Simulation summary

We ran DFT-r2SCAN on a Ga atom (bonded to 4 O; 2.84 Å from the defect) at an O vacancy (charge 0; the missing O was bonded to 2 Ga and 1 Zn; nearest metals Ga at 1.1 Å, Zn at 2.1 Å, Ga at 2.8 Å, Ga at 3.0 Å and Ga at 3.2 Å) in glassy InGaZnO4 (remark: not checked against measurements; a learned potential made the glass; with the core hole its sign may differ) and found that its initial-state Ga 1s core-level shift (CLS) from the mean Ga binding energy in the defect-free film is 0.12 eV and its Ga 1s binding energy shift in the initial-state approximation, relative to the same atom without the defect is -0.12 eV. When a Ga atom (bonded to 4 O; 3.48 Å from the defect) at interstitial H (charge +1; as a hydroxyl; nearest metals Ga at 2.3 Å, Zn at 2.4 Å, Zn at 2.7 Å, Zn at 2.7 Å and Ga at 3.2 Å) in a-In–Ga–Zn–O with cation ratio In:Ga:Zn = 1:3:2 is calculated with DFT-r2SCAN (remark: not checked against measurements; a learned potential made the glass; without the cell's charged background, about 0.2 eV higher per unit of positive charge; with the core hole its sign may differ), the initial-state Ga 1s core-level shift (CLS) from the mean Ga binding energy in the defect-free film is 0.01 eV and the Ga 1s binding energy shift in the initial-state approximation, relative to the same atom without the defect is 0.10 eV.